Calculated properties

| Formula | Symmetry | Case | Functional | Remark | Result |
|---|---|---|---|---|---|
| α-aluminum(III) oxide | R-3c | substitutional Zn impurity at the Al site, charge +1, spin 1, about C3 symmetry, nucleus: O with 4 Al at 1.86 to 1.99 Å, 3.81 Å from the atom with the most spin, mean of 3 alike | r²SCAN on HSE06 geometries | - | e²qQ/h for ¹⁷O 2.26 MHz; site spin magnetisation (Voronoi-cell integration) 0.029 electrons |
| gas-phase dissociation HfMeCl2⁻ → HfMeCl + Cl⁻ | - | - | ωB97M-V//ωB97X-D3(BJ) | not checked against measurements | reaction energy for dissociation at 0 K 2.67 eV |